Calculated properties

formula, symmetry, system, theory, V/N [Å³/atom]
TaNiGa, F-43m, -, MS-PBEl, 15
Rb2TeBr3Cl3, Cm, -, r2SCAN, 33
Ge2S3Se, Pm, -, r²SCAN+rVV10, 21
Ba2TlVO6, Fm-3m, -, SCAN+rVV10, 14
Mg2AuGaSe4, I-42m, external pressure of 4 GPa, PBEsol, 24
Hf6Mn3Ni2Ir, Immm, -, r2SCAN, 16
SrMgCuGa, R3m, -, rVV10, 25
ordered In0.2Ga0.8Sb, Imm2, -, HSEsol, 29